When a recoiling Ge atom in SiGe (space group F-43m) (bonded to 4 Si, 144-atom cell at 0 K, kicked about 3° off [-1-1-1], 3° from pointing at a bonded neighbour, on a line that passes 0.1 Å from the Si atom 2.4 Å ahead) is calculated with r2SCAN molecular dynamics (remark: not checked against measurements), the threshold displacement energy (for any lasting damage) is 11.4 eV and the threshold displacement energy (for a Frenkel pair, not necessarily of the struck atom) is 11.4 eV.
When a recoiling As atom in As1 Ga1 (space group F-43m) (struck atom coordinated to 4 Ga, 144 atoms per cell, 0 K, momentum transfer along [0.75 0.4 1], 54° off the direction to a bonded atom, As lying 3.8 Å downrange at a lateral offset of 1.3 Å) is calculated with r2SCAN molecular dynamics (remark: not checked against measurements), the threshold displacement energy (for any lasting damage) is 13.7 eV and the threshold displacement energy (for a Frenkel pair, not necessarily of the struck atom) is 15.0 eV.
When a recoiling O atom in N2 O1 Si2 (sinoite lattice with c < b < a, 2-fold Si-coordinated site, cell size 200 atoms, temperature 0 K, knock-on direction ca. 3° off [0-10], 100° off the vector to a bonded neighbour) is calculated with r2SCAN molecular dynamics (remark: this method missed its lab check in oxides), the threshold displacement energy (for any lasting damage) is 12.5 eV and the threshold displacement energy (for a Frenkel pair, not necessarily of the struck atom) is 12.5 eV.
We ran r2SCAN molecular dynamics on a recoiling Mo atom in MoS2 (2H polytype, bonded to 6 S, 150-atom cell at 0 K, at r2SCAN+rVV10's lattice, kicked about 3° off the line of one of its bonds, towards that neighbour, 3° from pointing at a bonded neighbour, 130° from the c axis, on a line that passes 0.1 Å from the S atom 2.4 Å ahead) (remark: not checked against measurements; an atom ends near the limit at which its site counts as vacant) and found that its threshold displacement energy (for a Frenkel pair, not necessarily of the struck atom) is 16.4 eV.
We ran r2SCAN molecular dynamics on a recoiling Si atom in Si (space group Fd-3m) (T = 0 K, 144 atoms, CN = 4 (Si), initial velocity along [-0.04 -0.73 1], 35° off the PKA→bonded neighbor vector, impact parameter b = 0.6 Å to Si 3.8 Å ahead) (remark: not checked against measurements; may be too low, as the damage wasn't relaxed) and found that its threshold displacement energy (for any lasting damage) is 26.0 eV and its threshold displacement energy (for a Frenkel pair, not necessarily of the struck atom) is 26.0 eV.
We ran r2SCAN molecular dynamics on a recoiling N atom in N4 Si3 (β-Si3N4-type cell of 182 atoms at 0 K, struck atom on a triad axis and bound to 3 Si atoms, momentum transfer ∥ [-0.01 0.26 -0.26 -1], 64° from the direction toward a bonded atom, along a line at a perpendicular distance of 1.5 Å from the N atom 2.4 Å in front) (remark: not checked against measurements) and found that its threshold displacement energy (for any lasting damage) is 16.4 eV and its threshold displacement energy (for a Frenkel pair, not necessarily of the struck atom) is 16.4 eV.